Computed values

Within SevenNet-l3i5 (machine-learned potential), a La$_\text{Y}$ center (next to 3 N) in Y$_8$CN$_3$ [R$\bar{3}$m] (site fraction 1/32) is found to have a ΔE$_{sub}$ of 0.47 eV.

Within HSE06, the Rb$_2$TiF$_5$ (010) surface [Immm] (d$_{slab}$ = 6.3 Å) (remark: doubtful: it includes the strain energy of another functional's geometry) is found to have a γ$_{surf}$ of 0.43 J/m².

A P$_\text{Te}$ center (next to 3 Sb) in BiSb$_2$Te$_3$ [P$\bar{3}$m1] (site fraction 1/18) was studied in r2SCAN+D3(BJ) (remark: doubtful), where its ΔE$_{sub}$ equals 0.94 eV.

A Ni$_\text{Co}$ center (site 4 of 5) in Co$_5$Pt$_7$ [Cm] (site fraction 1/15) was studied in PBEsol, where its density of states within about 0.4 eV of the Fermi energy equals 1.129 states/eV per atom, its near-E$_F$ spin polarization equals -41.42 %, its M$_{tot}$ per cell equals 32.4 Bohr magnetons and its maximum spin magnetic moment on a single atom equals 1.893 Bohr magnetons.

Sr substituting for Y in YAgCu [I4mm] (1 in 9) was studied in PET-OMat-S (machine-learned potential), where its ΔE$_{sub}$ equals 1.05 eV.

An In$_\text{Mg}$ center in MgPt$_2$Al [I4/mmm] (site fraction 1/8) was studied in PBEsol, where its density of states within about 0.4 eV of the Fermi energy equals 0.321 states/eV per atom.

The (001) surface of GeSi5 [P2/c] (12.3 Å film, hydrogen-capped) was studied in HSE06 (remark: doubtful: the cells may differ in a second way, such as a distortion that only some of them made, so their differences needn't come from the stated change), where its ionization energy equals 5.36 eV.

Sc$_6$Zr$_2$O [C2/m] was studied in PBEsol, where its elastic Debye temperature θ$_D$ equals 318.0 K.